Q: What does r2SCAN+rVV10 give for tetragonal AgMgInSe3 [I-42d, No. 122]?
A: The shear modulus is 14 GPa and the Young's modulus E is 38 GPa.

Task: estimate the r2SCAN+rVV10 result for Zr2TcIn [Fm-3m].
Answer: volume 19.6 Å3/atom

Q: What does RPBE give for cubic Co3Ga(1 1 0) [Fm-3m, No. 225] (slab: large)?
A: The RPBE-calculated hydrogen adsorption energy ΔE_H* is -0.50 eV, the RPBE-calculated chlorine adsorption energy ΔE_Cl* is -1.10 eV and the RPBE adsorption energy difference E_ads(H) − E_ads(Cl) is 0.60 eV.

Task: estimate the DFT-r2SCAN result for cubic perovskite BaNbO3(2 1 1).
Answer: work function φ 2.55 eV